{"formula": "HfO2", "sg": "Pca2_1, #29", "case": "Ta_{Hf}–Sr_{Hf} center, charge 0, spin 1/2, about C1 symmetry, nucleus: Sr with 8 O at 2.31 to 3.05 Å, part of the defect, 2.32 Å from the atom with the most spin", "xc": "PBEsol on HSE06 geometries", "remark": "this charge is never the stable one; the electron may be partly the host's own", "Voronoi atomic spin population ρ [electrons]": 0.021}